{"formula": "wurtzite cuprous chloride", "sg": "P6_3mc", "case": "+3% biaxial strain in the (0001) plane, other dimensions held", "xc": "GGA-PBEsol", "lowest ω_opt(Γ) (< 0 if imaginary) [cm⁻¹]": 34.22}
{"formula": "CdTe", "sg": "P6422", "xc": "GGA-PBEsol", "lowest ω_opt(Γ) (< 0 if imaginary) [cm⁻¹]": 16.88}
{"formula": "2H-AgCoO2", "sg": "P63/mmc", "case": "+1.5% biaxial strain in the (0001) plane", "xc": "SevenNet-0 (machine-learned potential)", "lowest ω_opt(Γ) (< 0 if imaginary) [cm⁻¹]": 37.34}
{"formula": "C2NbSi", "sg": "P3m1", "xc": "MACE-MPA-0 (machine-learned potential)", "lowest ω_opt(Γ) (< 0 if imaginary) [cm⁻¹]": 121.0}
{"formula": "In2NP", "sg": "P-4m2", "xc": "LDA", "lowest ω_opt(Γ) (< 0 if imaginary) [cm⁻¹]": 86.50}
{"formula": "BGa3P3Sb", "sg": "Pmm2", "xc": "PET-OMAD-S (machine-learned potential)", "lowest ω_opt(Γ) (< 0 if imaginary) [cm⁻¹]": 63.69}
{"formula": "O6Pb2SnZr", "sg": "R3m", "xc": "SevenNet-0 (machine-learned potential)", "lowest ω_opt(Γ) (< 0 if imaginary) [cm⁻¹]": -86.55}
{"formula": "BN (boron nitride)", "sg": "P-6m2", "case": "-1% biaxial strain in the (0001) plane", "xc": "r2SCAN+rVV10", "lowest ω_opt(Γ) (< 0 if imaginary) [cm⁻¹]": 54.02}